Computed values

Hf3C2N (space group P-3m1, No. 164) by DFT-r2SCAN -> lowest optical phonon frequency at Γ (imaginary shown as negative) 100.4 1/cm
C28H14Cl2N4 (space group P-1), +0.75% biaxial strain in the (001) plane by rVV10 -> lowest optical phonon frequency at Γ (imaginary shown as negative) 50.84 1/cm
SnSiC2 (space group R3m) by r2SCAN+rVV10 -> lowest optical phonon frequency at Γ (imaginary shown as negative) 120.7 1/cm
Ta2CrZn (space group P4/mmm, No. 123) by DFT-HSE06 -> lowest optical phonon frequency at Γ (imaginary shown as negative) 96.72 1/cm
CuCd2ScTe4 (space group I-42m, No. 121) by PET-MAD-S 1.6 (machine-learned potential) -> lowest optical phonon frequency at Γ (imaginary shown as negative) 39.66 1/cm
La5Ga2Sn (space group I4/mcm, No. 140) by DFT-PBEsol -> lowest optical phonon frequency at Γ (imaginary shown as negative) -26.24 1/cm
ZrCu4Ga (space group F-43m, No. 216) by PET-OMat-S (machine-learned potential) -> lowest optical phonon frequency at Γ (imaginary shown as negative) 76.62 1/cm
BaCaAsH (space group P63mc) by DFT-PBEsol -> lowest optical phonon frequency at Γ (imaginary shown as negative) 55.00 1/cm
Ag2PdAu9 (space group C2/m, No. 12) by EAM (force field) -> lowest optical phonon frequency at Γ (imaginary shown as negative) 47.36 1/cm
BaSrTl4Te4 (space group P2/m, No. 10) by rVV10 -> lowest optical phonon frequency at Γ (imaginary shown as negative) 29.97 1/cm
Li8In (space group I4/mmm, No. 139) by PET-OMat-S (machine-learned potential) (remark: doubtful: it relaxed to a cell whose proportions differ from the given one's by over 8%) -> lowest optical phonon frequency at Γ (imaginary shown as negative) 122.5 1/cm
Zn2P2O7 (space group P2_1/c, No. 14) by PET-OMat-S (machine-learned potential) -> lowest optical phonon frequency at Γ (imaginary shown as negative) 70.49 1/cm